compound, space group, system, functional, result
ZrHf₂O, Pnna, "(100) surface plane, 8.3 Å film", r²SCAN, work function 3.49 eV
RbSiH₃, P2₁/m, "(100) surface plane, 13.8 Å film", PET-OMAD-S (machine-learned potential), surface energy 0.18 J/m2
Fe₂BaF₈, C2, "O_F (site 2 of 4), 1 in 24", r²SCAN, net spin moment of the cell 1 μB; largest spin moment on one atom 4.111 μB
Sc₂GeN, P6₃/mmc, -, r²SCAN, lattice constant a 3.241 Å; lattice constant c 13.49 Å; density 4.779 g/cm³; mean distance to the nearest neighbour 2.387 Å; shortest distance between two atoms 2.232 Å